DFT results

| Formula | Case | Functional | Remark | Integrated IR absorption intensity per cell, polarised along the surface normal [km/mol] |
|---|---|---|---|---|
| α-cristobalite SiO2(101) with a single-silanol density of 4.9 nm⁻² | band of the bend of OH bonded to Hf and Si (one mode per cell) at the reacting site after the step O-H* + Hf(OEt)4 → O-Hf(OEt)3* + EtOH, lateral cell size 1.6 nm² | rev-vdW-DF2 | not checked against measurements; the product may have lower forms | 46 |